First-principles data

## WMo2CrN4 in #164, Mn-for-Cr substitution (MnCr), 1 in 4
PBEsol results
remark: doubtful: it includes the strain energy of another functional's geometry
energy of substitution: 0.66 eV

## InGa3Te4 in #156, Zn-for-In substitution (ZnIn), 1 in 4
PBE+D3(BJ) results
energy of substitution: 0.38 eV